First-principles data

crystal & symmetry & case & method & first-shell Se bond distance (max.) [Å] \\
\hline
orthorhombic SnGe$_{4}$Se$_{5}$ & Immm & -1% uniaxial strain along [001] & r²SCAN & 2.949 \\